Task: estimate the r²SCAN+U result for MnFeF5 [C2/c].
Answer: E(lowest collinear) − E(spin spiral) 1.4 meV per magnetic atom, spin-spiral twist rate q 257 ° per nm, real-space periodicity of the spiral magnetic order 14 Å and deviation from collinearity of the nearest mutually rotated spins in the spin spiral 48 deg

Q: What does DFT (PBEsol) give for ThTe2 [P-62m]?
A: The magnetic moment is 0.00 Bohr magnetons per atom.

Task: estimate the r²SCAN+rVV10 result for CoGa2VTe6 [Pc].
Answer: calculated E_gap 0.00 eV

Q: What does r2SCAN meta-GGA give for ZrSi3 [Pmma]?
A: The volume is 17.6 Å^3/atom.

Task: estimate the r²SCAN+U result for Ni3GeO5 [R-3m] (remark: the magnetic order is undecided).
Answer: max. atomic moment 1.71 Bohr magnetons, spontaneous magnetization 0.07 T and energy gain of the FM state over the most stable alternative spin configuration -50 meV per magnetic atom

Task: estimate the r²SCAN+rVV10 result for the HgGeSe(001) surface [P21/m].
Answer: specific surface energy 0.33 J/m^2

Task: estimate the r2SCAN meta-GGA result for Ni2SbTe [P-6m2] (remark: the crystal is unstable).
Answer: negative of the reaction energy (−ΔEr) with solid S 1.51 eV per S atom

Task: estimate the r2SCAN meta-GGA result for PbGeF6 [R-3].
Answer: E_form -2.67 eV atom⁻¹

Q: What does r²SCAN+rVV10 give for CoPtGa2Te6 [R3]?
A: The volume is 25.8 Å^3/atom.

Task: estimate the r2SCAN meta-GGA result for ZrAuTl [P63/mmc].
Answer: volume 21.1 Å^3/atom

Q: What does r2SCAN meta-GGA give for PaNiAg4 [F-43m]?
A: The volume is 18.4 Å^3/atom.

Q: What does r2SCAN meta-GGA give for ZnGaAlO4 [P4122]?
A: The calculated E_gap is 3.04 eV.

Task: estimate the r2SCAN meta-GGA result for LiBeGe14Bi [F-43m].
Answer: bulk modulus B0 64 GPa

Q: What does r²SCAN+rVV10 give for Ba3BiAs [Cmcm]?
A: The E_form is -1.23 eV atom⁻¹.

Q: What does r2SCAN meta-GGA give for Al3O4(OH) [Cc]?
A: The E_form is -2.91 eV atom⁻¹.

Task: estimate the DFT (PBEsol) result for Co4PdZn5 [P21].
Answer: E_form -0.13 eV atom⁻¹

Q: What does r2SCAN meta-GGA give for CaLa3Mg5 [P63/mmc]?
A: The mass density is 3.48 g cm⁻³, the energy relative to the most stable decomposition products is 153 meV/atom, the crystal binding energy relative to isolated atoms is 2.47 eV atom⁻¹ and the Fermi-level density of states is 0.84 per eV per atom.

Q: What does G0W0@r²SCAN give for MgZr2O5 [Cmcm]?
A: The calculated smallest vertical QP gap minus fundamental QP gap (G₀W₀ without e–h interaction) is 0.12 eV.

Task: estimate the r²SCAN+rVV10 result for the (001) facet of naphthalene (C10H8).
Answer: ionization potential (IP) 5.11 eV

Q: What does r2SCAN meta-GGA give for ScClF6 [Cmcm]?
A: The magnetic moment is 0.00 Bohr magnetons per atom.

Q: What does r²SCAN+U give for CaLaFeO4 [P4/nmm]?
A: The magnetic moment is 0.00 Bohr magnetons per atom.

Q: What does r2SCAN meta-GGA give for Ti6Cr6Ge3SiSb2 [P21/m]?
A: The bulk modulus B0 is 111 GPa.

Q: What does r2SCAN meta-GGA give for LuScFe8B2 [P6/mmm]?
A: The max. atomic moment is 2.76 Bohr magnetons, the spontaneous magnetization is 1.28 T, the absolute value of the spin polarization at EF is 9 % and the energy gain of the FM state over the most stable alternative spin configuration is 32 meV per magnetic atom.

Task: estimate the r²SCAN+rVV10 result for Bi3SbTe6 [R-3m].
Answer: volume 34.5 Å^3/atom